Simulation summary

crystal, space group, method, unit cell dimension a [angstrom], lattice parameter c [angstrom]
tetragonal NiCu6Zn, #123, r2SCAN meta-GGA, 5.076, 3.571